First-principles data

Calculations on Fm-3m BaSe(100) on R-3c LaAlO3(01-12) with r2SCAN+rVV10 with HSE06 band edges yield a valence-band edge of the film above that of the substrate of 0.939 eV and a conduction-band edge of the film above that of the substrate of -1.64 eV.

With r2SCAN+rVV10 with HSE06 band edges, we obtain for the rhombohedral Bi<sub>2</sub>Te<sub>3</sub>(0001)/tetragonal BiOF(001) heterojunction a valence-band edge of the film above that of the substrate of 1.90 eV and a conduction-band edge of the film above that of the substrate of -2.04 eV.

With r2SCAN+rVV10 with HSE06 band edges, we obtain for F-43m BAs(110) on R-3m CuAlO2(01-12) a valence-band edge of the film above that of the substrate of 1.11 eV and a conduction-band edge of the film above that of the substrate of -0.629 eV.

Calculations on the trigonal TiS<sub>2</sub>(0001)/tetragonal TlSe(110) heterojunction with r2SCAN+rVV10 with HSE06 band edges yield a valence-band edge of the film above that of the substrate of -0.445 eV and a conduction-band edge of the film above that of the substrate of -0.353 eV.

With r2SCAN+rVV10 with HSE06 band edges, we obtain for the orthorhombic TaVO<sub>5</sub>(100)/cubic CaF<sub>2</sub>(111) heterojunction a valence-band edge of the film above that of the substrate of 1.12 eV and a conduction-band edge of the film above that of the substrate of -4.88 eV.

With r2SCAN+rVV10 with HSE06 band edges, we obtain for the cubic Cu<sub>3</sub>TaSe<sub>4</sub>(110)/cubic CaF<sub>2</sub>(110) heterojunction a valence-band edge of the film above that of the substrate of 4.69 eV and a conduction-band edge of the film above that of the substrate of -2.41 eV.

Calculations on the cubic SrTe(100)/hexagonal MnTe(10-10) heterojunction with r2SCAN+rVV10 with HSE06 band edges yield a valence-band edge of the film above that of the substrate of 0.482 eV and a conduction-band edge of the film above that of the substrate of 1.61 eV.

Calculations on the orthorhombic MoO<sub>3</sub>(100)/cubic AlSb(110) heterojunction with r2SCAN+rVV10 with HSE06 band edges yield a valence-band edge of the film above that of the substrate of -2.09 eV and a conduction-band edge of the film above that of the substrate of -0.439 eV.